DFT-LDA gives SrZrO3 (perovskite, 8 f.u. cell, 1 Ce in place of Zr) (stress-free, space group P-1, pseudocubic axes a ≤ b ≤ c, single domain at 0 K and fixed strain) (remark: the same calculation in r2SCAN+rVV10 missed its lab check) a mean static permittivity of 34.1, a static permittivity along a of 37.5, a static permittivity along b of 31.5 and a static permittivity along c of 33.3.

DFT (PBEsol) gives BaTiO3 (perovskite, 8 f.u. cell, 1 Pb in place of Ba) (stress-free, space group R3m, pseudocubic axes a ≤ b ≤ c, single domain at 0 K and fixed strain) (remark: the same calculation in r2SCAN+rVV10 missed its lab check; the cell is polar, so this may be a frozen ferroelectric's response) a mean static permittivity of 72.8, a static permittivity along a of 72.8, a static permittivity along b of 72.8 and a static permittivity along c of 72.8.

DFT (PBEsol) predicts that P42/nmc tetragonal ZrO2, Tb on 18.8% of cation sites, compensating O vacancies on 4.69% of O sites (stress-free, one quasi-random Zr26Tb6O61 cell) (remark: the same calculation in r2SCAN+rVV10 missed its lab check; the tetragonal cell is distorted, and is tetragonal only on average; nearer to cubic than to tetragonal) has a mean static permittivity (at fixed strain) of 36.1, a lowest principal static permittivity (at fixed strain) of 33.8, a middle principal static permittivity (at fixed strain) of 36.3 and a highest principal static permittivity (at fixed strain) of 38.3.